First-principles data

At the HSE level, ZnBeGe2N4 in Aem2 (remark: doubtful: two programs disagree under PBEsol) shows a ΔHf of -0.42 eV atom⁻¹.
According to r²SCAN, In2PAs in P-4m2 has a density ρ of 5.144 g/cm^3, an average distance from each atom to its closest neighbor of 2.594 angstrom, a length of lattice vector a of 4.249 angstrom, a unit-cell edge length c of 12.00 angstrom and a mean distance d_avg of the 4 nearest atoms from the In site of 2.601 angstrom.
At the vdW-DF-C09 level, cubic BZO (-1% (110) biaxial strain) shows a conduction-band effective mass of 0.47 m_e.
At the r²SCAN level, Cd3MgSSe3 in P3m1 (-4.5% (0001) biaxial strain) shows a conduction-band effective mass of 0.15 m_e.
According to r²SCAN, BiPb2AgNi3 in Cm (in the unit cell of Ni3AgSn2Bi) has a DOS near EF (about ±0.2 eV) of 0.515 states/eV per atom.
At the MACE-MPA-0 (machine-learned potential) level, CdLi4N2 in C2/m shows a V/N of 11.4 Å³/atom.
At the HSE level, anatase TiO2 in I41/amd shows a length of lattice vector a of 3.762 angstrom, a unit-cell edge length c of 9.603 angstrom, a density ρ of 3.902 g/cm^3, an average distance from each atom to its closest neighbor of 1.928 angstrom, a smallest first-neighbour distance of titanium of 1.928 angstrom and a maximum first-shell bond length around titanium of 1.980 angstrom. Measurements on it find a = 3.785, c = 9.514 Å (anatase) and a density of 3.9 g/cm³ (anatase).
At the r²SCAN level, Pt3NiZr4Ge4 in Pm (uniaxial strain ∥ [010]: +1.5%) shows a DOS near EF (about ±0.4 eV) of 0.305 states/eV per atom, an E_strain of 2.155 meV per atom and an applied uniaxial stress (σ > 0 for tension) of 2.829 GPa.
According to HSE, Na2ScCrSe4 in P2/m (spins up-up-down) has a net spin moment of 0.12 Bohr magnetons per atom.
At the HSE level, Ga2Zn4La in Cmmm (external pressure of 20 GPa) shows a DOS near EF (about ±0.2 eV) of 0.223 states/eV per atom.
At the HSE level, CuMnS2 in P63/mmc shows a largest local magnetic moment (spin contribution) of 2.100 μB.
According to rev-vdW-DF2, SnAg2Cl6 in R-3 (-2% (0001) biaxial strain) has an E_strain of 4.108 meV per atom and a mean in-plane normal stress in the tension-positive convention of -1.208 GPa.
At the ωB97X level, CrLiCs2H6 in P-3m1 (AFM stacking of FM (10-10) layers) shows a computed band gap of 9.67 eV.
At the rMS-RPBEl level, NdPt2Zn3 in P6/mmm (remark: doubtful: it includes the strain energy of another functional's geometry) shows a ΔHf of -0.70 eV atom⁻¹.
According to DFT-LDA, Ni7PdPtFe3 in Pmmm has a DOS near EF (about ±0.4 eV) of 0.982 states/eV per atom, a degree of spin polarisation around EF of -59.92 % and a largest local magnetic moment (spin contribution) of 2.971 μB.
At the MS-B86bl level, MoTiAs in P-62m shows a computed band gap of 0.00 eV.
According to DD-r2SCANH, BaP2O4H4 in Ccce (+1% axial strain along [001] at fixed cross-section) has a computed band gap of 8.33 eV.
According to HSE, Pb6SSeTe4 in Cm (-3% (100) biaxial strain) has a computed direct band gap of 0.972 eV, an E_strain of 19.89 meV per atom and a mean in-plane normal stress in the tension-positive convention of -3.612 GPa.
At the r²SCAN level, ZnCu2SiS2Te2 in C2 shows a median optical excitation energy of 4.622 eV.
According to GGA-PBEsol, hexagonal dicobalt germanide has a DOS near EF (about ±0.2 eV) of 1.067 states/eV per atom.
According to r²SCAN, InScY2N4 in Pmmm has a density ρ of 6.070 g/cm^3, an average distance from each atom to its closest neighbor of 2.351 angstrom, a length of lattice vector a of 3.376 angstrom, a cell parameter along the b axis of 4.740 angstrom, a unit-cell edge length c of 6.730 angstrom and a mean distance d_avg of the 6 nearest atoms from the In site of 2.423 angstrom.
According to HSE, Cu3Mn3Se8 in R-3m (parallel (FM) spin order) has a largest local magnetic moment (spin contribution) of 3.593 μB.
At the GGA-PBEsol level, Ge2Sn2STe3 in P4/mmm shows a ΔHf of -0.16 eV atom⁻¹.
At the GGA-PBEsol level, TaNi7 in Fm-3m (-1.5% uniaxial strain along [110]) shows a V/N of 11.1 Å³/atom.